At the DFT (LDA) level, ordered Ge1.5Si0.5C in P3m1, No. 156 shows a formation enthalpy of 0.38 eV/atom. According to SevenNet-l3i5 (machine-learned potential), ordered Hf0.25Zr0.25Ti0.5N in Pmmm, No. 47 (remark: without LO-TO splitting) has a highest-frequency Γ mode without LO–TO splitting of 573 cm^-1. At the DFT-PBEsol level, SnPbSe2 in P4/nmm, No. 129 (remark: without LO-TO splitting) shows a highest-frequency Γ mode without LO–TO splitting of 131 cm^-1. According to DFT-PBEsol, SrNbO3 in P4/mbm, No. 127 (+1.6% axial strain in the [001] direction) has a density of states within about 0.2 eV of the Fermi energy of 0.253 states/eV per atom.